According to DFT (r2SCAN), YPd4CuAl2 [R-3m] has a unscreened plasma energy of free electrons of 5.46 eV, a least unscreened plasma energy over polarisations of 4.40 eV, a lowest plasmon of 12.31 eV, a plasmonic quality −ε1/ε2 at 633 nm of 0.93, a sunlight absorbed by an opaque piece of 32 % and a daylight through a 10 nm film of 39 %.